First-principles data

[ωB97X-D3(BJ)] H₂S oxidative addition to [Ru(dmbd)(CO)₂] forming [RuH(dmbd)(SH)(CO)₂] in the gas phase, dmbd: 2,3-dimethylbutadiene (remark: a species has a lower, rearranged form; the path may end in a higher isomer of the product): S-H distance (broken bond, in the product) = 4.00 Å, S-H Mayer bond order (broken bond, in the product) = 0.03, Ru-S distance (new bond in the product) = 2.46 Å, Ru-S Mayer bond order (new bond in the product) = 0.88, Ru-H distance (new bond in the product) = 1.60 Å, Ru-H Mayer bond order (new bond in the product) = 0.77